Relaxed structures from a DFT study of the step O-H* + O-MoOCl3* → (O)2MoOCl2* + HCl (earlier: MoOCl4 binds at O-H and loses Cl as HCl) on amorphous SiO2 with 4.1 OH per nm²

They can include metastable forms, forms that only their symmetry keeps from distorting, and reference structures, such as a clean host or a free molecule. Many lattices were held, and may come from another functional. Learned potentials proposed many of the starting structures, and made any amorphous part.

A slab (3 Cl, 11 H, 1 Mo, 61 O and 29 Si atoms), relaxed in r2SCAN+rVV10 with the first 34 atoms held:
105
Lattice="12.0481 0 0 -0.1842 12.0409 0 0 0 23" pbc="T T F"
H 6.495 8.504 4.75
H 5.891 4.253 4.939
H 1.397 2.37 4.971
H 11.44 11.547 4.986
O 0.269 11.59 5.368
O 0.771 2.226 5.683
O 8.161 3.645 5.842
H 10.634 4.226 5.962
Si 6.606 3.958 6.186
Si 6.571 8.685 6.199
Si 0.771 0.764 6.404
O 7.192 10.182 6.494
H 2.94 4.14 6.634
Si 9.444 3.98 6.777
O 7.549 7.546 6.842
O 5.076 8.57 6.836
O 5.941 2.668 6.898
O 2.237 0.405 6.96
O 6.488 5.182 7.231
O 9.145 0.083 7.454
O 11.695 0.874 7.534
O 9.067 5.368 7.56
O 3.884 10.753 7.625
O 9.703 2.679 7.701
Si 7.654 6.183 7.718
Si 7.948 10.878 7.75
Si 3.326 0.06 8.096
Si 10.2 1.178 8.051
Si 4.285 9.267 8.062
O 8.806 9.659 8.397
O 2.968 8.441 8.585
O 6.863 11.426 8.851
O 5.329 9.28 9.312
O 2.308 11.819 9.435
Si 3 4.291 8.08
O 2.989 5.887 8.203
O 4.477 1.164 8.414
Si 5.361 2.523 8.427
O 4.378 3.753 8.739
O 1.797 3.571 8.902
O 7.316 6.445 9.274
Si 2.849 7.016 9.321
O 6.503 2.642 9.61
O 10.303 1.069 9.656
O 1.411 6.791 10.033
Si 9.227 9.489 9.955
O 10.719 10.002 10.209
O 11.728 3.218 10.314
O 4.152 7.009 10.304
Si 1.299 3.292 10.425
O 9.033 3.156 10.542
O 9.015 7.982 10.466
Si 7.095 11.459 10.455
Si 10.442 2.323 10.685
Si 7.66 7.118 10.692
Si 4.952 8.394 10.656
Si 7.597 2.435 10.796
O 8.227 10.392 10.848
Si 2.024 0.275 10.901
O 7.866 0.852 10.874
O 1.978 1.909 10.976
O 0.338 11.799 11.125
O 6.41 8.015 11.238
O 1.68 4.564 11.381
O 5.85 11.183 11.445
Si 1.158 6.111 11.494
Si 11.459 10.555 11.538
O 3.923 9.217 11.584
O 7.963 6.049 11.853
O 2.772 11.598 12.022
O 11.682 6.158 12.056
O 0.27 9.295 12.053
O 10.671 1.78 12.176
O 7.221 2.78 12.373
O 1.95 7.138 12.486
O 10.387 11.168 12.613
Si 3.339 10.23 12.709
Si 1.143 8.423 13.117
Si 5.942 11.163 13.092
Si 10.347 0.619 13.254
H 8.038 10.391 13.285
H 7.706 4.247 13.396
Si 8.199 6.365 13.441
O 6.215 0.651 13.581
O 8.783 0.86 13.641
Si 7.411 1.709 13.63
Si 11.254 6.469 13.624
O 2.253 9.47 13.642
O 7.149 10.203 13.614
O 9.7 6.899 13.669
O 4.57 10.59 13.681
H 7.128 8.308 13.968
O 8.019 4.862 14.089
O 7.119 7.345 14.093
O 0.079 7.763 14.139
O 11.304 0.689 14.541
O 11.611 5.171 14.489
O 7.246 2.54 15.006
H 10.985 4.715 15.072
H 11.13 1.391 15.181
Cl 5.496 4.845 15.853
Cl 9.855 3.2 16.123
Mo 7.543 3.929 16.229
Cl 8.421 5.927 16.905
O 7.238 3.204 17.685

A slab (3 Cl, 11 H, 1 Mo, 61 O and 29 Si atoms), relaxed in rev-vdW-DF2 with the first 34 atoms held:
105
Lattice="12.0481 0 0 -0.1842 12.0409 0 0 0 23" pbc="T T F"
H 6.495 8.504 4.75
H 5.891 4.253 4.939
H 1.397 2.37 4.971
H 11.44 11.547 4.986
O 0.269 11.59 5.368
O 0.771 2.226 5.683
O 8.161 3.645 5.842
H 10.634 4.226 5.962
Si 6.606 3.958 6.186
Si 6.571 8.685 6.199
Si 0.771 0.764 6.404
O 7.192 10.182 6.494
H 2.94 4.14 6.634
Si 9.444 3.98 6.777
O 7.549 7.546 6.842
O 5.076 8.57 6.836
O 5.941 2.668 6.898
O 2.237 0.405 6.96
O 6.488 5.182 7.231
O 9.145 0.083 7.454
O 11.695 0.874 7.534
O 9.067 5.368 7.56
O 3.884 10.753 7.625
O 9.703 2.679 7.701
Si 7.654 6.183 7.718
Si 7.948 10.878 7.75
Si 3.326 0.06 8.096
Si 10.2 1.178 8.051
Si 4.285 9.267 8.062
O 8.806 9.659 8.397
O 2.968 8.441 8.585
O 6.863 11.426 8.851
O 5.329 9.28 9.312
O 2.308 11.819 9.435
Si 2.982 4.287 8.083
O 2.921 5.894 8.193
O 4.483 1.168 8.434
Si 5.362 2.539 8.443
O 4.379 3.785 8.76
O 1.784 3.535 8.902
O 7.309 6.428 9.29
Si 2.827 7.016 9.338
O 6.504 2.666 9.637
O 10.301 1.066 9.672
Si 9.245 9.479 9.961
O 1.386 6.82 10.08
O 10.747 10 10.215
O 11.73 3.233 10.348
O 4.158 6.978 10.305
Si 1.312 3.286 10.452
O 9.046 7.958 10.476
Si 7.097 11.454 10.469
O 9.033 3.18 10.581
Si 10.442 2.323 10.717
Si 7.672 7.102 10.716
Si 4.953 8.38 10.664
Si 7.59 2.451 10.84
Si 2.051 0.267 10.927
O 7.863 0.855 10.915
O 8.241 10.384 10.869
O 2.011 1.91 11.018
O 0.355 11.794 11.176
O 6.419 8.016 11.263
O 1.713 4.564 11.407
Si 1.159 6.109 11.546
O 5.847 11.16 11.471
O 3.901 9.187 11.603
Si 11.468 10.539 11.577
O 7.971 6.036 11.899
O 11.674 6.14 12.121
O 0.264 9.259 12.099
O 2.816 11.6 12.056
O 10.681 1.777 12.218
O 7.21 2.798 12.43
O 1.969 7.119 12.559
O 10.38 11.148 12.662
Si 3.354 10.211 12.751
Si 5.967 11.139 13.13
Si 1.145 8.408 13.191
Si 10.354 0.614 13.31
H 8.093 10.38 13.299
H 7.671 4.241 13.456
Si 8.179 6.372 13.503
O 6.196 0.641 13.625
O 8.782 0.859 13.708
Si 7.398 1.709 13.693
Si 11.248 6.448 13.706
O 2.251 9.48 13.71
O 7.201 10.193 13.653
O 4.603 10.531 13.734
O 9.69 6.908 13.756
H 7.125 8.34 14.016
O 7.085 7.366 14.142
O 7.984 4.862 14.161
O 0.084 7.747 14.235
O 11.322 0.685 14.604
O 11.604 5.13 14.565
O 7.215 2.53 15.085
H 10.968 4.679 15.16
H 11.133 1.388 15.254
Cl 5.44 4.841 15.912
Cl 9.82 3.216 16.232
Mo 7.496 3.935 16.314
Cl 8.355 5.943 17.002
O 7.175 3.203 17.78

A slab (3 Cl, 11 H, 1 Mo, 61 O and 29 Si atoms), relaxed in PBEsol with the first 34 atoms held:
105
Lattice="12.0481 0 0 -0.1842 12.0409 0 0 0 23" pbc="T T F"
H 6.495 8.504 4.75
H 5.891 4.253 4.939
H 1.397 2.37 4.971
H 11.44 11.547 4.986
O 0.269 11.59 5.368
O 0.771 2.226 5.683
O 8.161 3.645 5.842
H 10.634 4.226 5.962
Si 6.606 3.958 6.186
Si 6.571 8.685 6.199
Si 0.771 0.764 6.404
O 7.192 10.182 6.494
H 2.94 4.14 6.634
Si 9.444 3.98 6.777
O 7.549 7.546 6.842
O 5.076 8.57 6.836
O 5.941 2.668 6.898
O 2.237 0.405 6.96
O 6.488 5.182 7.231
O 9.145 0.083 7.454
O 11.695 0.874 7.534
O 9.067 5.368 7.56
O 3.884 10.753 7.625
O 9.703 2.679 7.701
Si 7.654 6.183 7.718
Si 7.948 10.878 7.75
Si 3.326 0.06 8.096
Si 10.2 1.178 8.051
Si 4.285 9.267 8.062
O 8.806 9.659 8.397
O 2.968 8.441 8.585
O 6.863 11.426 8.851
O 5.329 9.28 9.312
O 2.308 11.819 9.435
Si 2.986 4.289 8.092
O 2.937 5.894 8.198
O 4.48 1.169 8.417
Si 5.361 2.537 8.437
O 4.38 3.778 8.759
O 1.786 3.551 8.915
O 7.32 6.428 9.288
Si 2.833 7.017 9.341
O 6.499 2.654 9.631
O 10.303 1.06 9.666
Si 9.235 9.486 9.962
O 1.396 6.806 10.08
O 10.736 9.998 10.221
O 4.156 6.986 10.311
O 11.728 3.223 10.35
Si 1.307 3.286 10.455
O 9.037 7.968 10.47
Si 7.093 11.449 10.466
O 9.033 3.166 10.563
Si 10.44 2.313 10.708
Si 7.67 7.11 10.712
Si 4.95 8.385 10.659
Si 7.592 2.441 10.823
Si 2.039 0.268 10.918
O 7.855 0.85 10.909
O 8.236 10.387 10.873
O 1.998 1.906 11.013
O 0.346 11.792 11.156
O 6.412 8.01 11.255
O 1.708 4.557 11.414
Si 1.17 6.105 11.548
O 5.841 11.158 11.461
O 3.91 9.194 11.602
Si 11.467 10.54 11.571
O 7.98 6.05 11.893
O 2.798 11.598 12.045
O 11.694 6.129 12.135
O 0.273 9.267 12.083
O 10.672 1.767 12.207
O 7.217 2.803 12.409
O 1.979 7.124 12.549
Si 3.346 10.217 12.738
O 10.397 11.145 12.667
Si 5.949 11.15 13.117
Si 1.149 8.411 13.169
Si 10.347 0.608 13.299
H 8.067 10.425 13.331
H 7.617 4.251 13.433
Si 8.189 6.376 13.496
O 6.187 0.653 13.601
O 7.171 10.197 13.65
O 8.766 0.83 13.669
Si 7.402 1.705 13.656
Si 11.284 6.443 13.721
O 2.254 9.478 13.695
O 4.583 10.559 13.725
O 9.714 6.845 13.762
H 7.166 8.382 13.978
O 7.919 4.875 14.145
O 7.135 7.407 14.128
O 0.091 7.768 14.218
O 11.274 0.708 14.614
O 11.687 5.187 14.637
O 7.239 2.53 15.047
H 11.023 4.638 15.117
H 11.021 1.415 15.246
Cl 5.479 4.797 16.015
Cl 9.872 3.218 16.086
Mo 7.545 3.916 16.272
Cl 8.429 5.895 16.953
O 7.318 3.153 17.732

A slab (2 Cl, 10 H, 1 Mo, 61 O and 29 Si atoms), relaxed in r2SCAN+rVV10 with the first 34 atoms held:
103
Lattice="12.0481 0 0 -0.1842 12.0409 0 0 0 22" pbc="T T F"
H 6.495 8.504 4.75
H 5.891 4.253 4.939
H 1.397 2.37 4.971
H 11.44 11.547 4.986
O 0.269 11.59 5.368
O 0.771 2.226 5.683
O 8.161 3.645 5.842
H 10.634 4.226 5.962
Si 6.606 3.958 6.186
Si 6.571 8.685 6.199
Si 0.771 0.764 6.404
O 7.192 10.182 6.494
H 2.94 4.14 6.634
Si 9.444 3.98 6.777
O 7.549 7.546 6.842
O 5.076 8.57 6.836
O 5.941 2.668 6.898
O 2.237 0.405 6.96
O 6.488 5.182 7.231
O 9.145 0.083 7.454
O 11.695 0.874 7.534
O 9.067 5.368 7.56
O 3.884 10.753 7.625
O 9.703 2.679 7.701
Si 7.654 6.183 7.718
Si 7.948 10.878 7.75
Si 3.326 0.06 8.096
Si 10.2 1.178 8.051
Si 4.285 9.267 8.062
O 8.806 9.659 8.397
O 2.968 8.441 8.585
O 6.863 11.426 8.851
O 5.329 9.28 9.312
O 2.308 11.819 9.435
Si 3.008 4.291 8.076
O 2.996 5.889 8.192
O 4.47 1.166 8.41
Si 5.357 2.52 8.413
O 4.382 3.755 8.739
O 1.806 3.573 8.895
O 7.338 6.422 9.291
Si 2.845 7.014 9.31
O 6.53 2.634 9.541
O 10.325 1.083 9.656
O 1.397 6.78 10.007
Si 9.212 9.494 9.964
O 11.739 3.253 10.299
O 4.136 7.01 10.307
O 10.694 10.022 10.256
Si 1.31 3.295 10.417
O 9.041 3.176 10.502
O 9.02 7.978 10.471
Si 7.095 11.474 10.463
Si 10.451 2.354 10.666
Si 7.602 2.454 10.74
Si 7.675 7.104 10.71
Si 4.953 8.388 10.652
O 8.191 10.373 10.841
Si 2.018 0.272 10.9
O 7.889 0.87 10.861
O 1.969 1.908 10.974
O 0.339 11.791 11.144
O 6.4 7.979 11.238
O 1.716 4.566 11.374
Si 1.175 6.108 11.472
O 5.842 11.229 11.454
O 3.949 9.216 11.601
Si 11.401 10.606 11.591
O 7.998 6.072 11.916
O 2.776 11.601 12.017
O 11.714 6.091 12.088
O 10.69 1.841 12.164
O 7.124 2.865 12.248
O 0.167 9.332 12.172
O 1.935 7.179 12.443
O 10.334 11.275 12.63
Si 3.365 10.248 12.708
Si 1.132 8.443 13.127
Si 5.96 11.269 13.108
Si 10.275 0.723 13.259
O 6.169 0.777 13.546
Si 7.33 1.875 13.545
Si 8.245 6.469 13.474
O 2.269 9.475 13.631
H 7.494 9.638 13.618
O 8.761 1.156 13.678
Si 11.374 6.361 13.679
O 4.587 10.64 13.677
O 7.28 10.584 13.686
O 9.798 6.596 13.808
O 7.554 7.889 13.876
Cl 4.878 6.232 14.037
H 6.595 7.787 14.001
O 0.143 7.695 14.182
Cl 4.155 3.232 14.446
O 7.582 5.323 14.42
O 11.231 0.785 14.559
O 11.755 5.076 14.589
O 7.039 2.823 14.851
H 0.599 5.021 14.941
Mo 6.058 4.403 14.98
H 11.157 1.549 15.134
O 5.932 4.687 16.607

A slab (2 Cl, 10 H, 1 Mo, 61 O and 29 Si atoms), relaxed in rev-vdW-DF2 with the first 34 atoms held:
103
Lattice="12.0481 0 0 -0.1842 12.0409 0 0 0 22" pbc="T T F"
H 6.495 8.504 4.75
H 5.891 4.253 4.939
H 1.397 2.37 4.971
H 11.44 11.547 4.986
O 0.269 11.59 5.368
O 0.771 2.226 5.683
O 8.161 3.645 5.842
H 10.634 4.226 5.962
Si 6.606 3.958 6.186
Si 6.571 8.685 6.199
Si 0.771 0.764 6.404
O 7.192 10.182 6.494
H 2.94 4.14 6.634
Si 9.444 3.98 6.777
O 7.549 7.546 6.842
O 5.076 8.57 6.836
O 5.941 2.668 6.898
O 2.237 0.405 6.96
O 6.488 5.182 7.231
O 9.145 0.083 7.454
O 11.695 0.874 7.534
O 9.067 5.368 7.56
O 3.884 10.753 7.625
O 9.703 2.679 7.701
Si 7.654 6.183 7.718
Si 7.948 10.878 7.75
Si 3.326 0.06 8.096
Si 10.2 1.178 8.051
Si 4.285 9.267 8.062
O 8.806 9.659 8.397
O 2.968 8.441 8.585
O 6.863 11.426 8.851
O 5.329 9.28 9.312
O 2.308 11.819 9.435
Si 2.99 4.287 8.079
O 2.925 5.894 8.185
O 4.475 1.171 8.431
Si 5.358 2.536 8.429
O 4.383 3.786 8.761
O 1.792 3.534 8.894
O 7.329 6.404 9.306
Si 2.82 7.015 9.328
O 6.534 2.657 9.565
O 10.326 1.081 9.672
Si 9.229 9.484 9.971
O 1.365 6.812 10.055
O 11.741 3.271 10.333
O 4.138 6.98 10.311
O 10.721 10.022 10.26
Si 1.322 3.291 10.442
O 9.042 3.202 10.536
O 9.05 7.954 10.48
Si 7.096 11.47 10.478
Si 10.451 2.356 10.697
Si 7.685 7.088 10.732
Si 4.951 8.376 10.661
Si 7.597 2.47 10.782
Si 2.043 0.266 10.925
O 7.892 0.874 10.9
O 8.201 10.362 10.863
O 2.002 1.911 11.017
O 0.356 11.787 11.194
O 6.406 7.977 11.265
O 1.749 4.571 11.398
Si 1.171 6.108 11.525
O 5.84 11.211 11.482
O 3.925 9.19 11.619
Si 11.405 10.595 11.629
O 8.007 6.061 11.961
O 2.819 11.609 12.05
O 10.698 1.844 12.207
O 11.705 6.067 12.16
O 0.15 9.299 12.221
O 7.112 2.887 12.299
O 1.95 7.163 12.516
Si 3.379 10.234 12.749
O 10.322 11.262 12.672
Si 5.985 11.252 13.15
Si 1.131 8.433 13.199
Si 10.28 0.721 13.314
Si 8.225 6.468 13.535
O 6.152 0.773 13.587
Si 7.317 1.886 13.604
O 2.265 9.488 13.696
H 7.517 9.622 13.692
O 4.618 10.587 13.731
O 7.331 10.59 13.727
O 8.765 1.176 13.758
Si 11.368 6.341 13.766
O 9.783 6.598 13.901
O 7.516 7.896 13.937
Cl 4.827 6.262 14.133
H 6.549 7.775 14.074
O 0.147 7.682 14.277
Cl 4.093 3.249 14.495
O 7.537 5.324 14.484
O 11.26 0.766 14.614
O 11.733 5.042 14.686
O 6.989 2.824 14.924
H 0.595 4.963 15.015
Mo 6 4.412 15.055
H 11.182 1.53 15.207
O 5.872 4.691 16.697

A slab (2 Cl, 10 H, 1 Mo, 61 O and 29 Si atoms), relaxed in PBEsol with the first 34 atoms held:
103
Lattice="12.0481 0 0 -0.1842 12.0409 0 0 0 22" pbc="T T F"
H 6.495 8.504 4.75
H 5.891 4.253 4.939
H 1.397 2.37 4.971
H 11.44 11.547 4.986
O 0.269 11.59 5.368
O 0.771 2.226 5.683
O 8.161 3.645 5.842
H 10.634 4.226 5.962
Si 6.606 3.958 6.186
Si 6.571 8.685 6.199
Si 0.771 0.764 6.404
O 7.192 10.182 6.494
H 2.94 4.14 6.634
Si 9.444 3.98 6.777
O 7.549 7.546 6.842
O 5.076 8.57 6.836
O 5.941 2.668 6.898
O 2.237 0.405 6.96
O 6.488 5.182 7.231
O 9.145 0.083 7.454
O 11.695 0.874 7.534
O 9.067 5.368 7.56
O 3.884 10.753 7.625
O 9.703 2.679 7.701
Si 7.654 6.183 7.718
Si 7.948 10.878 7.75
Si 3.326 0.06 8.096
Si 10.2 1.178 8.051
Si 4.285 9.267 8.062
O 8.806 9.659 8.397
O 2.968 8.441 8.585
O 6.863 11.426 8.851
O 5.329 9.28 9.312
O 2.308 11.819 9.435
Si 2.998 4.289 8.089
O 2.951 5.895 8.2
O 4.474 1.17 8.414
Si 5.362 2.53 8.427
O 4.387 3.776 8.762
O 1.794 3.557 8.908
O 7.332 6.402 9.304
Si 2.83 7.018 9.337
O 6.526 2.637 9.578
O 10.332 1.074 9.664
Si 9.217 9.478 9.969
O 1.382 6.805 10.063
O 11.731 3.269 10.329
O 4.134 6.998 10.33
O 10.715 9.992 10.251
Si 1.307 3.296 10.443
O 9.045 3.182 10.537
O 9.037 7.95 10.472
Si 7.096 11.46 10.478
Si 10.452 2.34 10.69
Si 7.671 7.097 10.726
Si 4.948 8.392 10.661
Si 7.605 2.443 10.78
Si 2.025 0.27 10.911
O 7.913 0.855 10.877
O 8.195 10.351 10.865
O 1.977 1.909 11.007
O 0.342 11.777 11.148
O 6.399 7.986 11.255
O 1.731 4.563 11.41
Si 1.182 6.107 11.532
O 5.846 11.232 11.496
O 3.94 9.217 11.623
Si 11.425 10.567 11.598
O 7.975 6.083 11.967
O 2.787 11.616 12.041
O 10.72 1.812 12.189
O 11.716 6.089 12.159
O 0.204 9.286 12.162
O 7.138 2.843 12.303
O 1.974 7.15 12.524
Si 3.37 10.257 12.74
O 10.364 11.216 12.664
Si 1.157 8.435 13.172
Si 5.976 11.25 13.163
Si 10.317 0.676 13.284
Si 8.212 6.487 13.532
O 6.185 0.764 13.634
Si 7.375 1.846 13.594
O 8.791 1.077 13.702
Si 11.349 6.413 13.741
O 2.276 9.49 13.686
H 7.354 9.51 13.745
O 7.269 10.499 13.741
O 4.58 10.646 13.734
O 9.773 6.735 13.812
O 7.398 7.828 14
O 0.156 7.726 14.258
O 7.673 5.274 14.489
H 6.568 7.591 14.491
O 11.286 0.741 14.586
O 11.658 5.13 14.698
O 7.213 2.771 14.946
H 11.216 1.527 15.15
H 0.423 5.17 15.224
Cl 5.167 6.307 15.424
Mo 6.484 4.352 15.588
Cl 4.468 3.306 15.794
O 7.07 4.472 17.14
